Calculated properties

Q: What does HSE06 ΔSCF on r2SCAN+rVV10 geometries give for a surface Si atom (bonded to 3 Si, and to Cl of the adsorbate; 0.3 Å below the adsorbate-free surface's top heavy atom) beside reacted SiH3Cl (split into SiH3 (on Si) and Cl (on Si)) on pristine p(2×2)-reconstructed Si(100) with buckled dimers (surface coverage 0.85 nm⁻²) (remark: its lab check passed, but had no case like this; other products may be lower)?
A: The core-level Si 2p3/2 binding energy (from the vacuum level of the adsorbate-free surface, calibrated to one measured line) is 105.12 eV and the core-level Si 2p3/2 binding-energy shift (relative to the substrate's own line) is 0.83 eV.

Q: What does HSE06 ΔSCF on r2SCAN+rVV10 geometries give for a surface Si atom (bonded to 3 O, and to F of the adsorbate; 1.8 Å below the adsorbate-free surface's top heavy atom) beside reacted ClF3 (split into ClF2HO (with OH from the slab, with no bond to the surface) and F (on Si)) on α-cristobalite SiO2(101) with 4.9 single silanols per nm² (coverage 0.61 per nm²) (remark: its lab check passed, but had no case like this; other products may be lower)?
A: The core-level Si 2p3/2 binding energy (from the vacuum level of the adsorbate-free surface, calibrated to one measured line) is 109.17 eV and the core-level Si 2p3/2 binding-energy shift (relative to the substrate's own line) is 0.48 eV.